Simulation summary

1. W(110) (clean surface), surface W atom (bonded to 10 W, and to O and C of the adsorbate; level with the adsorbate-free surface's top heavy atom; one of 3 alike) beside the adsorbed product of the step W(CO)6 → W(CO)5* + CO*, coverage 0.88 per nm²: RPBE ΔSCF on r²SCAN+rVV10 geometries (remark: its lab check passed, but had no case like this; the product may have lower forms) E_B(W 4f7/2) (E_F = 0, calibrated to one experimental line) 31.44 eV, ΔBE(W 4f7/2) vs. the substrate peak 0.05 eV